DFT results

WC run on BeCdHgTe3 (Cm) (remark: doubtful: it includes the strain energy of another functional's geometry) finished: ΔE_f = -0.27 eV/atom
DFT (r2SCAN) run on Ti2Co6B (Fm-3m) (remark: doubtful) finished: ΔE_f = -0.30 eV/atom
r²SCAN+SOC run on Zr2Rh2Ag (P4/mbm) finished: ΔE_f = -0.63 eV/atom
DFT-LDA run on YZrTiNi9 (R3m) (remark: doubtful: it includes the strain energy of another functional's geometry) finished: ΔE_f = -0.42 eV/atom